Calculated properties

* Ti₂CN (R-3m), +4.5% strain along the [1-100] axis, no transverse cell relaxation: GGA-PBE density of electronic states g(E) within roughly 0.2 eV on either side of the Fermi level 0.355 states/eV per atom, average Fermi velocity 5.632 10⁵ m/s, strain energy per atom 28.51 meV per atom, uniaxial normal stress (compression negative) 20.46 GPa
* niobium monocarbide (NbC) (P-6m2): PBE+SOC density of electronic states g(E) within roughly 0.2 eV on either side of the Fermi level 0.830 states/eV per atom, average Fermi velocity 3.568 10⁵ m/s
* Bi2RuFeO6 (R3), +0.8% uniaxial strain along [0001]: r2SCAN meta-GGA density of electronic states g(E) within roughly 0.2 eV on either side of the Fermi level 0.359 states/eV per atom, spin polarization around the Fermi energy -99.98 %, largest atomic spin magnetic moment 3.934 μB, strain energy per atom 0.122 meV per atom, uniaxial normal stress (compression negative) 0.665 GPa
* WVS₄ (P-6m2): DFT-LDA density of electronic states g(E) within roughly 0.2 eV on either side of the Fermi level 0.505 states/eV per atom, largest atomic spin magnetic moment 0.000 μB
* PdPtGeSi (Pm), with the lattice vectors of CoPtGeSi: AM05 density of electronic states g(E) within roughly 0.2 eV on either side of the Fermi level 0.234 states/eV per atom
* titanium aluminide (TiAl) (P4/nmm): GGA-PBE density of electronic states g(E) within roughly 0.2 eV on either side of the Fermi level 0.926 states/eV per atom
* TiNbN2 (P4/mmm): SCAN (remark: doubtful: the k-mesh, or the interpolation on it, may be too coarse) density of electronic states g(E) within roughly 0.2 eV on either side of the Fermi level 0.461 states/eV per atom, average Fermi velocity 7.748 10⁵ m/s
* PbB₂CGe (Ima2): GGA-PBEsol density of electronic states g(E) within roughly 0.2 eV on either side of the Fermi level 0.191 states/eV per atom
* SrPd (Cmcm), with the lattice vectors of SrPb: r2SCAN meta-GGA density of electronic states g(E) within roughly 0.2 eV on either side of the Fermi level 0.531 states/eV per atom, average Fermi velocity 4.515 10⁵ m/s
* SiSI₂ (C2/m), with the lattice vectors of SiSeI₂: GGA-PBE density of electronic states g(E) within roughly 0.2 eV on either side of the Fermi level 0.451 states/eV per atom
* β-molybdenum diboride: DFT-LDA density of electronic states g(E) within roughly 0.2 eV on either side of the Fermi level 0.309 states/eV per atom
* Sn2CGe (P3m1), -1% uniaxial strain along [0001]: AM05 density of electronic states g(E) within roughly 0.2 eV on either side of the Fermi level 0.175 states/eV per atom, average Fermi velocity 3.884 10⁵ m/s, strain energy per atom 0.967 meV per atom, uniaxial normal stress (compression negative) -1.446 GPa
* Ta₂WMo₂ (Fmmm), +3% (001) biaxial strain, out-of-plane dimension fixed: rSCAN density of electronic states g(E) within roughly 0.2 eV on either side of the Fermi level 0.595 states/eV per atom, strain energy per atom 47.71 meV per atom, half-trace of the in-plane stress tensor (compression negative) 14.45 GPa
* CoPt2NiSi2 (R3m), at 12 GPa: WC density of electronic states g(E) within roughly 0.2 eV on either side of the Fermi level 0.617 states/eV per atom
* tellurium (Te) (Pm-3m): GGA-PBEsol density of electronic states g(E) within roughly 0.2 eV on either side of the Fermi level 0.568 states/eV per atom, average Fermi velocity 15.62 10⁵ m/s
* Ni₂CuSn (Ama2), +0.5% (001) biaxial strain: GGA-PBEsol density of electronic states g(E) within roughly 0.2 eV on either side of the Fermi level 0.587 states/eV per atom, strain energy per atom 0.528 meV per atom, half-trace of the in-plane stress tensor (compression negative) 1.256 GPa
* InBNAs (P3m1), with the lattice vectors of InBNP: DFT-LDA density of electronic states g(E) within roughly 0.2 eV on either side of the Fermi level 0.363 states/eV per atom
* hexagonal dicobalt germanide: revPBE density of electronic states g(E) within roughly 0.2 eV on either side of the Fermi level 1.009 states/eV per atom
* Nb₃Ru₃SnGeSi₂ (Pm): r2SCAN meta-GGA density of electronic states g(E) within roughly 0.2 eV on either side of the Fermi level 0.493 states/eV per atom
* RuV₃O₆ (R3m): GGA-PBE (remark: doubtful) density of electronic states g(E) within roughly 0.2 eV on either side of the Fermi level 0.613 states/eV per atom
* TaMnNiAl (F-43m): RPBE density of electronic states g(E) within roughly 0.2 eV on either side of the Fermi level 0.802 states/eV per atom, average Fermi velocity 2.807 10⁵ m/s
* VMoN2 (R-3m): GGA-PBEsol density of electronic states g(E) within roughly 0.2 eV on either side of the Fermi level 0.795 states/eV per atom, average Fermi velocity 4.176 10⁵ m/s
* rock-salt tantalum carbide (Fm-3m): GGA-PBE density of electronic states g(E) within roughly 0.2 eV on either side of the Fermi level 0.321 states/eV per atom, average Fermi velocity 9.443 10⁵ m/s, isotropic shear modulus μ (Hill approximation) 223.7 GPa, E_VRH 546.8 GPa, stiffness matrix element C11 732.5 GPa, stiffness matrix element C12 126.1 GPa [experimental value: shear modulus 220 GPa (B1, 300 K), Young's modulus 579 GPa, C11 550 GPa (B1, single crystal, neutron data), C12 150 GPa (B1, single crystal, neutron data)]
* Rh₂Pt (R32): vdW-DF density of electronic states g(E) within roughly 0.2 eV on either side of the Fermi level 2.289 states/eV per atom
* GaBNSb (P3m1): DFT-LDA density of electronic states g(E) within roughly 0.2 eV on either side of the Fermi level 0.132 states/eV per atom
* Zr₂MnCoSe₂ (R3m), -3% (0001) biaxial strain: DFT-LDA (remark: doubtful) density of electronic states g(E) within roughly 0.2 eV on either side of the Fermi level 0.058 states/eV per atom
* Na₂Al₂SiAs (P4mm): revTPSS (remark: doubtful) density of electronic states g(E) within roughly 0.2 eV on either side of the Fermi level 0.293 states/eV per atom
* CoRuNi2Ge4 (Pm): GGA-PBEsol density of electronic states g(E) within roughly 0.2 eV on either side of the Fermi level 0.406 states/eV per atom
* NbWS₄ (Cm), -2.4% (100) biaxial strain: PBE+D3(BJ) density of electronic states g(E) within roughly 0.2 eV on either side of the Fermi level 0.472 states/eV per atom, strain energy per atom 18.46 meV per atom, half-trace of the in-plane stress tensor (compression negative) -6.968 GPa
* PdCo₃GeSi₃ (R3), +1% (0001) biaxial strain: vdW-DF-C09 density of electronic states g(E) within roughly 0.2 eV on either side of the Fermi level 0.438 states/eV per atom
* Pt4Co2Ge3 (Amm2), +0.5% biaxial strain in the (001) plane: GGA-PBE density of electronic states g(E) within roughly 0.2 eV on either side of the Fermi level 0.655 states/eV per atom, spin polarization around the Fermi energy -42.84 %, largest atomic spin magnetic moment 0.808 μB, strain energy per atom 0.281 meV per atom, half-trace of the in-plane stress tensor (compression negative) 0.703 GPa
* VHfSSe₃ (P3m1): DFT-LDA density of electronic states g(E) within roughly 0.2 eV on either side of the Fermi level 0.404 states/eV per atom, spin polarization around the Fermi energy 26.54 %, largest atomic spin magnetic moment 0.930 μB